Simulation summary

| Formula | Symmetry | Case | Functional | Result |
|---|---|---|---|---|
| ThCr2Si2-type TbFe2Ge2 | - | - | PBEsol+DMFT | highest long-lived on-site d-electron moment in the paramagnetic (PM) phase 0.567 μ_B; max. d-shell μ_inst 1.822 μ_B; mass enhancement m*/m 1.631 |
| trigonal LaZrPd2Sb2 | P-3m1, no. 164 | (10-10) surface, d_slab = 7.9 Å | PBEsol | density of electronic states g(E) within roughly 0.2 eV on either side of the Fermi level 0.600 states/eV per atom |
| orthorhombic MgSiN2 | Pna21, no. 33 | Rh_Mg defect, 1-in-8 replacement | HSE06 | substitutional energy 4.40 eV |
| monoclinic BiInSb2Te6 | Pm, no. 6 | atomically thin sheet, 2 ML | HSE06+D3(BJ) | calculated direct gap Eg,dir 0.895 eV |